Computed values

HISS run on near-interfacial O_i defect in an a-HfO2/a-InGaZn4O7 stack, 2.8 Å into the amorphous InGaZn4O7 from interface 1, bonded to 1 In + 1 O + 1 Zn at charge +1, bonded to 1 Ga + 3 Zn at charge -2 (remark: one site in one model; shallow levels aren't counted; its depth differs with its charge) finished: stable charge state at the a-InGaZn4O7 VBM = 1 e, stable defect charge for the Fermi level at the bottom of the conduction band of amorphous InGaZn4O7 = -2 e
rev-vdW-DF2 run on star-C4 adsorbed on Al/Ni-terminated NiAl(110), star-C4: three bare carbon atoms around a fourth finished: smallest bond length between C of the adsorbate and Ni of the surface = 1.90 Å, smallest bond length between C of the adsorbate and Al of the surface = 1.96 Å, carbon–carbon bond length in the adsorbate = 1.48 Å
r2SCAN meta-GGA run on C (No. 227), γ-line for a rigid shift of 1/2[1-10] on the (111) plane, shuffle set, p = 10×10²⁰ cm⁻³ finished: Burgers vector magnitude of the slip = 2.517 Å
r2SCAN meta-GGA run on Ta at the Σ13 (31-40)[0001] STGB in hcp Ru, one segregated atom for every 0.83 nm² of boundary (remark: this method missed its lab check) finished: solute binding energy at the most stable site relative to a substitutional site in bulk Ru, negative if bound = -0.90 eV
r2SCAN meta-GGA run on monoclinic HfO2, Mo_i defect, spin magnetic moments of 1 and 2 μB in charge states +3 and +2, respectively, metastable in charge state +3 (remark: such energies were too low in their lab check) finished: vertical PL energy, conduction band electron captured by the defect at q = +3 = 1.82 eV, vertical photoionization energy for electron emission from charge state +2 = 3.60 eV
r²SCAN+rVV10 run on H-passivated Si(110) (one H per top Si atom) in which 7.2 H/nm² have been swapped for Br, 1.25 nm² supercell (remark: a rebuilt layer, which a real surface needn't reach; this method missed its lab check on level shifts) finished: E_vac(modified) − E_vac(unmodified), each relative to the potential deep in the slab = 0.82 eV
a collision-limit estimate on PBE0-D3(BJ) run on the gas-phase reaction Ti(NMe2)3(StBu) → Ti(NMe2)3 + StBu (remark: not checked against measurements) finished: log₁₀ of the upper-bound high-pressure-limit rate coefficient in s⁻¹ at 200 °C = -16.1, log₁₀ of the upper-bound high-pressure-limit rate coefficient in s⁻¹ at 300 °C = -9.8, log₁₀ of the upper-bound high-pressure-limit rate coefficient in s⁻¹ at 400 °C = -5.4
LAK on r²SCAN geometries run on ZnO:In (P6₃mc) with [In] = 8.8×10²⁰ cm⁻³ (2.08% of Zn sites), periodically repeated neutral dopants, lattice constants fixed at the undoped r2SCAN values, no SOC (remark: the same calculation in HSE06 missed its lab check) finished: computed Eg(doped) − Eg(undoped), taken between host-like band edges = -0.092 eV
rev-vdW-DF2 run on Al-terminated Al3Ta(110) with an adlayer of NH2, supercell area of 1.4 nm² (remark: the surface itself rearranges) finished: φ (coverage 8.6 nm⁻²) = 2.52 eV, φ (coverage 11.5 nm⁻²) = 2.51 eV, average Bader charge per adsorbate at a coverage of 11.5 nm⁻² = -0.90 e, φ (coverage 12.9 nm⁻²) = 2.69 eV, average Bader charge per adsorbate at a coverage of 12.9 nm⁻² = -0.88 e
LAK on r²SCAN geometries run on Ge (Fd-3m) doped with 0.781 at.% substitutional As (3.4×10²⁰ cm⁻³), periodic dopants in the neutral charge state, undoped r2SCAN lattice vectors, spin-orbit effects omitted, bottom of the conduction band taken at L (remark: not checked against measurements) finished: conduction band edge shift ΔEc on doping (lowest split level) = -0.250 eV, lowest-sublevel spectral weight of the split conduction band minimum (CBM) = 14 %, shift of the second-lowest split CBM level upon doping = -0.021 eV, spectral weight carried by the second-lowest level arising from the conduction-band-edge splitting = 81 %
r²SCAN+rVV10 run on pristine NiSi(010) in the Pnma setting with b as the smallest lattice parameter, Si atom (in C3H9Si; bonded to 3 C, and to Si of the surface) of reacted SiMe3Cl (split into C3H9Si (on Si) and Cl (on Si)), 0.89 nm⁻² coverage (remark: the thin slab distorts; the surface is metastable, as it has a lower form; other products may be lower) finished: minimum bond distance r_min(Si–C) = 1.87 Å, longest Si–C bond = 1.88 Å, silicon–silicon bond length to the surface = 2.37 Å, height relative to the topmost heavy atom of the surface before adsorption = 2.5 Å
rev-vdW-DF2//r²SCAN+rVV10 run on a-Al2O3 with a surface OH coverage of 7.2 per nm², MoO2Cl2 adsorbed on a full inhibitor layer of pyrrole (bound by pyrrole + OH* → C4H4N* + H2O; 2.7 per nm²), less one molecule per cell,, surface cell area 1.11 nm² (remark: not checked against measurements; one patch of a glass that a learned potential made; the slab has a lower form) finished: E_ads of the molecule (negative = bound) = -1.08 eV